Computed values

Q: What does SevenNet-l3i5 (machine-learned potential) give for rhombohedral ordered Mg0.4Cd0.6S0.6Te0.4(11-20) in R3m (4.3 Å thick film)?
A: The surface energy is 0.22 J/m².

Task: estimate the HISS result for the (110) surface of Fe2PtPd in P4/mmm (9.5 Å film) (remark: doubtful: it includes the strain energy of another functional's geometry).
Answer: surface energy 1.58 J/m²

Q: What does SG4 give for tetragonal Al5PdRh4(110) in P4/mmm (4.2 Å thick film) (remark: doubtful: it includes the strain energy of another functional's geometry)?
A: The surface energy is 2.18 J/m².

Q: What does DFT-PBEsol give for tetragonal strontium chromate(001) in I4_1/a (6.1 Å thick film)?
A: The surface energy is 0.39 J/m².

Q: What does MACE-MPA-0 (machine-learned potential) give for rhombohedral AgCu3Ni2Sn2(11-20) in R-3m (4.3 Å thick film)?
A: The surface energy is 0.84 J/m².

Task: estimate the PET-OMat-S (machine-learned potential) result for monoclinic AgPd3Te(010) in P2_1/m (4.7 Å thick film).
Answer: surface energy 0.61 J/m²

Q: What does DFT-r2SCAN give for the (010) surface of Ba2Cu3O5 in Immm (7.9 Å film)?
A: The surface energy is 0.84 J/m².

Task: estimate the r²SCAN+rVV10 result for tetragonal Ga2LaNiRu(100) in P4/nmm (4.3 Å thick film).
Answer: surface energy 1.32 J/m²

Q: What does DFT-HSE06 give for trigonal Ni2Pt7(11-20) in P-31m (7.1 Å thick film) (remark: doubtful: it includes the strain energy of another functional's geometry)?
A: The surface energy is 2.02 J/m².

Task: estimate the MS-B86bl result for hexagonal Al2PZr6(10-10) in P-62m (19.5 Å thick film) (remark: doubtful: it includes the strain energy of another functional's geometry).
Answer: surface energy 1.87 J/m²

Task: estimate the DFT-PBEsol result for trigonal Al4N3P(11-20) in P3m1 (8.2 Å thick film).
Answer: surface energy 1.02 J/m²

Q: What does N12 give for hexagonal AlTe2Y6(10-10) in P-62m (21.3 Å thick film) (remark: doubtful: it includes the strain energy of another functional's geometry)?
A: The surface energy is 0.74 J/m².

Task: estimate the PET-OMat-S (machine-learned potential) result for orthorhombic ClCsO2(100) in Cmcm (9.7 Å thick film).
Answer: surface energy 0.16 J/m²

Task: estimate the PET-OMat-S (machine-learned potential) result for monoclinic C4MoTi3(010) in C2/m (6.1 Å thick film).
Answer: surface energy 3.09 J/m²

Task: estimate the PET-MAD-S 1.6 (machine-learned potential) result for monoclinic Al3Ga2Mg2(001) in C2/m (13.3 Å thick film).
Answer: surface energy 0.73 J/m²

Task: estimate the DFT-PBEsol result for monoclinic ordered Cd0.25Zn0.75S(010) in Cm (9.6 Å thick film).
Answer: surface energy 0.43 J/m²

Task: estimate the PET-OMat-S (machine-learned potential) result for rhombohedral As2Cs4Zn(11-20) in R-3m (15.4 Å thick film).
Answer: surface energy 0.17 J/m²

Q: What does DFT (LDA) give for orthorhombic aluminum arsenate(100) in Cmmm (12.0 Å thick film) (remark: doubtful: it includes the strain energy of another functional's geometry)?
A: The surface energy is 2.56 J/m².

Task: estimate the r²SCAN+SOC result for orthorhombic In3Pt2Sr(110) in Cmcm (13.5 Å thick film) (remark: doubtful: it includes the strain energy of another functional's geometry).
Answer: surface energy 0.89 J/m²

Q: What does DFT-r2SCAN give for rhombohedral BaLaTe2(10-10) in R-3m (8.0 Å thick film)?
A: The surface energy is 0.79 J/m².

Task: estimate the DFT-HSE06 result for orthorhombic In4PtSr(110) in Cmcm (4.4 Å thick film) (remark: doubtful: it includes the strain energy of another functional's geometry).
Answer: surface energy 0.82 J/m²

Task: estimate the DFT-r2SCAN result for the (001) surface of Ga4SiO8 in C2/m (22.6 Å film).
Answer: surface energy 1.62 J/m²

Q: What does MACE-MPA-0 (machine-learned potential) give for alpha-dicobalt silicide(110) (5.8 Å thick film)?
A: The surface energy is 2.45 J/m².

Q: What does DFT-HSE06 give for monoclinic Cu3PtZn(001) in C2/m (16.5 Å thick film) (remark: doubtful: it includes the strain energy of another functional's geometry)?
A: The surface energy is 1.26 J/m².

Q: What does DFT-PBEsol give for tetragonal Ba2Zn(101) in I4/mcm (11.0 Å thick film)?
A: The surface energy is 0.42 J/m².

Task: estimate the DFT-PBEsol result for monoclinic vanadium sesquioxide(001) in C2/m (12.9 Å thick film) (remark: doubtful: the cells may be in different spin or electronic states, so their differences needn't come from the stated change).
Answer: surface energy 1.06 J/m²

Task: estimate the DFT-r2SCAN result for orthorhombic GeMnZr(010) in Pnma (5.6 Å thick film) (remark: doubtful: it includes the strain energy of another functional's geometry).
Answer: surface energy 1.93 J/m²

Q: What does r²SCAN+SOC give for tetragonal AgLuTe2(100) in P-42_1m (10.3 Å thick film) (remark: doubtful: it includes the strain energy of another functional's geometry)?
A: The surface energy is 0.47 J/m².

Q: What does GAM give for monoclinic BrCaI2Rb(010) in P2_1/m (9.2 Å thick film) (remark: doubtful: it includes the strain energy of another functional's geometry)?
A: The surface energy is 0.16 J/m².

Q: What does DFT (LDA) give for the (110) surface of Nb2IrPd in P4/mmm (4.0 Å film) (remark: doubtful: it includes the strain energy of another functional's geometry)?
A: The surface energy is 2.92 J/m².

Q: What does EAM (force field) give for D019 trinickel aluminide(10-10) (8.7 Å thick film)?
A: The surface energy is 2.12 J/m².

Q: What does N12 give for the (010) surface of Hf2CrN3 in Immm (8.9 Å film) (remark: doubtful: it includes the strain energy of another functional's geometry)?
A: The surface energy is 1.35 J/m².